* Ba4HfTi3O12 (R3m): r2SCAN meta-GGA maximum thickness-mode coupling k_t² for longitudinal bulk acoustic waves 11.5 %, maximum longitudinal piezoelectric coefficient d_33 18.6 pC/N, piezoelectric coefficient e_33 along the direction of its maximum 2.95 C/m2, maximum effective transverse piezoelectric coefficient e31,f 1.98 C/m2, maximum longitudinal piezoelectric voltage coefficient 50.1 mV m/N, largest ratio of the squared effective piezoelectric coefficient e31,f to the absolute permittivity 10.0 GPa
* lithium metavanadate (LiVO3) (P2_1): r2SCAN meta-GGA maximum thickness-mode coupling k_t² for longitudinal bulk acoustic waves 3.1 %, maximum longitudinal piezoelectric coefficient d_33 7.4 pC/N, piezoelectric coefficient e_33 along the direction of its maximum 0.29 C/m2, maximum effective transverse piezoelectric coefficient e31,f 0.21 C/m2, maximum longitudinal piezoelectric voltage coefficient 122.2 mV m/N, largest ratio of the squared effective piezoelectric coefficient e31,f to the absolute permittivity 0.9 GPa
* boron nitride (BN) (P-6m2): r2SCAN meta-GGA maximum thickness-mode coupling k_t² for longitudinal bulk acoustic waves 0.3 %, maximum longitudinal piezoelectric coefficient d_33 0.5 pC/N, piezoelectric coefficient e_33 along the direction of its maximum 0.35 C/m2, maximum effective transverse piezoelectric coefficient e31,f 0.43 C/m2, maximum longitudinal piezoelectric voltage coefficient 9.4 mV m/N, largest ratio of the squared effective piezoelectric coefficient e31,f to the absolute permittivity 3.4 GPa
* zinc silicate (Zn2SiO4) (I-42m): r2SCAN meta-GGA maximum thickness-mode coupling k_t² for longitudinal bulk acoustic waves 2.7 %, maximum longitudinal piezoelectric coefficient d_33 5.2 pC/N, piezoelectric coefficient e_33 along the direction of its maximum 0.54 C/m2, maximum effective transverse piezoelectric coefficient e31,f 0.56 C/m2, maximum longitudinal piezoelectric voltage coefficient 84.0 mV m/N, largest ratio of the squared effective piezoelectric coefficient e31,f to the absolute permittivity 5.2 GPa
* MgAl3GeN5 (C222_1): r2SCAN meta-GGA maximum thickness-mode coupling k_t² for longitudinal bulk acoustic waves 1.3 %, maximum longitudinal piezoelectric coefficient d_33 1.9 pC/N, piezoelectric coefficient e_33 along the direction of its maximum 0.63 C/m2, maximum effective transverse piezoelectric coefficient e31,f 0.62 C/m2, maximum longitudinal piezoelectric voltage coefficient 24.9 mV m/N, largest ratio of the squared effective piezoelectric coefficient e31,f to the absolute permittivity 5.1 GPa
* La9Al5S21 (R3): r2SCAN meta-GGA maximum thickness-mode coupling k_t² for longitudinal bulk acoustic waves 9.5 %, maximum longitudinal piezoelectric coefficient d_33 32.3 pC/N, piezoelectric coefficient e_33 along the direction of its maximum 1.09 C/m2, maximum effective transverse piezoelectric coefficient e31,f 0.91 C/m2, maximum longitudinal piezoelectric voltage coefficient 157.8 mV m/N, largest ratio of the squared effective piezoelectric coefficient e31,f to the absolute permittivity 4.5 GPa
* potassium tantalate (KTaO3) (Pm-3m): a symmetry test for piezoelectricity maximum thickness-mode coupling k_t² for longitudinal bulk acoustic waves 0.0 %, maximum longitudinal piezoelectric coefficient d_33 0.0 pC/N, magnitude of d_33 along [001] 0.0 pC/N, piezoelectric coefficient e_33 along the direction of its maximum 0.00 C/m2, maximum effective transverse piezoelectric coefficient e31,f 0.00 C/m2, maximum longitudinal piezoelectric voltage coefficient 0.0 mV m/N
* Zn(OH)2·H2O (P1): r2SCAN meta-GGA maximum thickness-mode coupling k_t² for longitudinal bulk acoustic waves 13.6 %, maximum longitudinal piezoelectric coefficient d_33 11.7 pC/N, piezoelectric coefficient e_33 along the direction of its maximum 0.54 C/m2, maximum effective transverse piezoelectric coefficient e31,f 0.27 C/m2, maximum longitudinal piezoelectric voltage coefficient 255.2 mV m/N, largest ratio of the squared effective piezoelectric coefficient e31,f to the absolute permittivity 1.5 GPa
* ordered Mg0.5Zn0.5O (Pmc2_1): r2SCAN meta-GGA maximum thickness-mode coupling k_t² for longitudinal bulk acoustic waves 14.2 %, maximum longitudinal piezoelectric coefficient d_33 15.5 pC/N, piezoelectric coefficient e_33 along the direction of its maximum 1.45 C/m2, maximum effective transverse piezoelectric coefficient e31,f 1.44 C/m2, maximum longitudinal piezoelectric voltage coefficient 156.4 mV m/N, largest ratio of the squared effective piezoelectric coefficient e31,f to the absolute permittivity 26.1 GPa
* LiAl4O5(OH)3 (Cm): r2SCAN meta-GGA maximum thickness-mode coupling k_t² for longitudinal bulk acoustic waves 8.0 %, maximum longitudinal piezoelectric coefficient d_33 5.6 pC/N, piezoelectric coefficient e_33 along the direction of its maximum 1.50 C/m2, maximum effective transverse piezoelectric coefficient e31,f 0.34 C/m2, maximum longitudinal piezoelectric voltage coefficient 52.5 mV m/N, largest ratio of the squared effective piezoelectric coefficient e31,f to the absolute permittivity 1.3 GPa
* AlCrO2(OH)2 (Pm): r2SCAN+U, with HSE06's ε∞ maximum thickness-mode coupling k_t² for longitudinal bulk acoustic waves 5.7 %, maximum longitudinal piezoelectric voltage coefficient 41.7 mV m/N, largest ratio of the squared effective piezoelectric coefficient e31,f to the absolute permittivity 5.9 GPa, maximum thickness-shear mode (TSM) coupling k² 2.9 %